PBEsol run on NiCo₃Fe₃ [I4mm, no. 107], -1.2% biaxial strain in the (110) plane finished: N(E) within ~0.2 eV of E_F = 1.002 states/eV per atom, spin polarization near the Fermi level = -40.40 %, maximum local spin moment = 2.473 μ_B, strain energy = 1.983 meV per atom, direction-averaged in-plane stress σ_ip (positive for tension) = -2.472 GPa
MS-PBEl run on In₂Ce₂La [Imm2, no. 44], +1.6% uniaxial strain along [100] finished: N(E) within ~0.2 eV of E_F = 1.413 states/eV per atom, spin polarization near the Fermi level = 54.29 %, maximum local spin moment = 0.877 μ_B
PBEsol run on InZr₄Sc [Cmmm, no. 65] finished: N(E) within ~0.2 eV of E_F = 1.182 states/eV per atom, G_VRH = 32.47 GPa, Hill Young's modulus E_H = 86.74 GPa, VRH Poisson's ratio = 0.336, longitudinal wave speed c_L in a polycrystal = 4.460 km/s, transverse sound velocity v_t of the polycrystalline aggregate = 2.219 km/s
PBEsol run on In₃Au₄Y₂ [P3̄m1, no. 164] finished: N(E) within ~0.2 eV of E_F = 0.372 states/eV per atom
r²SCAN run on Ni₂Ge (dinickel germanide) [P6̄2m, no. 189] finished: N(E) within ~0.2 eV of E_F = 0.313 states/eV per atom
r²SCAN run on TaW2S2Se4 [P3m1] finished: N(E) within ~0.2 eV of E_F = 0.298 states/eV per atom
BEEF-vdW run on Sn₄AgAu [I4̄m2, no. 119] finished: N(E) within ~0.2 eV of E_F = 0.523 states/eV per atom
r²SCAN+D3(BJ) run on Cu₂Te (copper(I) telluride) [C2/m, no. 12] finished: N(E) within ~0.2 eV of E_F = 0.225 states/eV per atom, G_VRH = 23.43 GPa, Hill Young's modulus E_H = 59.68 GPa, VRH Poisson's ratio = 0.274
HISS run on Zn₃Ni₂V [P4/mmm, no. 123] finished: N(E) within ~0.2 eV of E_F = 0.326 states/eV per atom
sX-LDA run on InPt₂ [Fm3̄m, no. 225], at 15 GPa finished: N(E) within ~0.2 eV of E_F = 0.154 states/eV per atom, Fermi-surface average of v_F = 16.11 10⁵ m/s
HISS run on MnPd2Al4 [R-3m], on the lattice of MnNi2Al4 finished: N(E) within ~0.2 eV of E_F = 0.187 states/eV per atom, spin polarization near the Fermi level = 34.91 %, maximum local spin moment = 3.817 μ_B
v2-sregTM run on C15 Co₂Hf finished: N(E) within ~0.2 eV of E_F = 0.812 states/eV per atom, spin polarization near the Fermi level = -33.40 %, maximum local spin moment = 1.094 μ_B
PBEsol run on Co₄VHf₃ [P4/mmm, no. 123], +1% biaxial strain in the (001) plane finished: N(E) within ~0.2 eV of E_F = 1.071 states/eV per atom, spin polarization near the Fermi level = 12.74 %, maximum local spin moment = 0.970 μ_B, strain energy = 1.982 meV per atom, direction-averaged in-plane stress σ_ip (positive for tension) = 2.286 GPa
optB86b-vdW run on AlW₂C [P6₃/mmc, no. 194] finished: N(E) within ~0.2 eV of E_F = 0.644 states/eV per atom
r²SCAN run on ordered TaRuSi₀.₅Ge₀.₅ [Pm, no. 6] finished: N(E) within ~0.2 eV of E_F = 0.683 states/eV per atom
PBEsol run on Ir₃ZrGe₂Si₂ [Pm, no. 6] finished: N(E) within ~0.2 eV of E_F = 0.504 states/eV per atom
vdW-DF run on Sc2Ti2Ir3 [R-3m], +3% uniaxial strain along [1-100] finished: N(E) within ~0.2 eV of E_F = 0.477 states/eV per atom
PBEsol run on L12 Pd₃Ti [Pm3̄m, no. 221], -2.4% biaxial strain in the (111) plane (remark: doubtful: the average over energy may be far from the value at the Fermi level itself, and can even change the other way) finished: N(E) within ~0.2 eV of E_F = 0.516 states/eV per atom, Fermi-surface average of v_F = 2.225 10⁵ m/s
WC run on RhV₃Ta₂ [R3̄m, no. 166] finished: N(E) within ~0.2 eV of E_F = 1.104 states/eV per atom
r²SCAN run on Ir₂YB₂ [Fddd, no. 70] finished: N(E) within ~0.2 eV of E_F = 0.425 states/eV per atom
r²SCAN-L run on ordered Sn₂.₅Si₁.₅Pb [Imm2, no. 44], +1% biaxial strain in the (001) plane finished: N(E) within ~0.2 eV of E_F = 0.162 states/eV per atom
LDA run on Hf2ZrO [Cc] finished: N(E) within ~0.2 eV of E_F = 0.374 states/eV per atom
r²SCAN-L run on SnCuNiPd [Pmmm, no. 47] finished: N(E) within ~0.2 eV of E_F = 0.446 states/eV per atom, Fermi-surface average of v_F = 5.797 10⁵ m/s
optB88-vdW run on ZnCuAgY₃Cd₃ [P6̄, no. 174] finished: N(E) within ~0.2 eV of E_F = 0.791 states/eV per atom
HSE06 run on AlAuPt₂ [P4/mmm, no. 123] finished: N(E) within ~0.2 eV of E_F = 0.191 states/eV per atom
mTASK run on ordered BaIn₂.₅Al₁.₅ [P4̄m2, no. 115], at 1 GPa (remark: doubtful) finished: N(E) within ~0.2 eV of E_F = 0.222 states/eV per atom
PBEsol run on CaV2O6 [P4/mmm] finished: N(E) within ~0.2 eV of E_F = 0.141 states/eV per atom
MGGAC run on MnGeSe₃ [Cmcm, no. 63] finished: N(E) within ~0.2 eV of E_F = 0.518 states/eV per atom, spin polarization near the Fermi level = 40.70 %, maximum local spin moment = 3.959 μ_B
HSE06 run on AuMgCa₂N [P4/mmm, no. 123] finished: N(E) within ~0.2 eV of E_F = 0.403 states/eV per atom, G_VRH = 32.34 GPa, Hill Young's modulus E_H = 83.01 GPa, elastic stiffness c11 = 117.0 GPa, elastic stiffness c12 = 25.03 GPa, elastic stiffness c13 = 41.24 GPa
rev-vdW-DF2 run on TaTi₂C [P6₃/mmc, no. 194] finished: N(E) within ~0.2 eV of E_F = 0.937 states/eV per atom
r²SCAN run on NiCo₂Mo₃ [P6̄m2, no. 187], on the lattice of Mo3Ru2Ni finished: N(E) within ~0.2 eV of E_F = 1.066 states/eV per atom, spin polarization near the Fermi level = -10.84 %, elastic stiffness c11 = 110.8 GPa, elastic stiffness c12 = 266.3 GPa, elastic stiffness c13 = 77.14 GPa, elastic stiffness c33 = -47.61 GPa
r²SCAN+rVV10 run on AlCuPd₂ [P4/mmm, no. 123], on the lattice of Pd2CuIn finished: N(E) within ~0.2 eV of E_F = 0.209 states/eV per atom, Fermi-surface average of v_F = 5.810 10⁵ m/s